compound & space group & system & method & substitutional energy [eV] \\
\hline
Sr$_3$MgAl$_8$ intermetallic & R3m & substitutional tin on the aluminum site (site 2 of 4), substituted fraction x = 1/32 & GGA-PBEsol & -0.49 \\